## ScGa2AlO6 [No. 146]
WC results
theoretical largest energy gap near the Fermi level: 3.729 eV
theoretical energy gap between occupied and unoccupied states: 3.729 eV

## α-Ge3N4, carbon atom occupying a nitrogen lattice site (site 3 of 4), sublattice concentration 1/16
PBEsol results
remark: doubtful: the cell isn't fully relaxed
theoretical largest energy gap near the Fermi level: 1.350 eV
theoretical energy gap between occupied and unoccupied states: 0.380 eV